Computed values

CaSnF6(001) surface (Fm-3m), 8.4 Å film by WC (remark: doubtful: it includes the strain energy of another functional's geometry) -> surface energy 0.36 J/m2
Pb2SnSTe2(11-20) surface (P3m1), 4.4 Å film by HSE -> surface energy 0.13 J/m2
In4GaAs3Sb2(010) surface (Cm), 4.4 Å film by SOGGA (remark: doubtful: it includes the strain energy of another functional's geometry) -> surface energy 0.42 J/m2
MgScCu2(10-10) surface (P63/mmc), 7.6 Å film by r2SCAN+rVV10 -> surface energy 1.85 J/m2
YNiAu(001) surface (P21/c), 10.3 Å film by r2SCAN+rVV10 -> surface energy 1.74 J/m2
Mn2Fe4Ni (R-3m), (11-20) surface, 3.6 Å film by GGA-PBEsol (remark: doubtful) -> surface energy 3.03 J/m2
HgZnS2 (Pmc21), (010) surface, 13.8 Å film by r2SCAN+D3(BJ)-ATM -> surface energy 0.36 J/m2
CuIn2AsTe2 (I-4m2), (100) surface, 4.4 Å film by r²SCAN -> surface energy 0.37 J/m2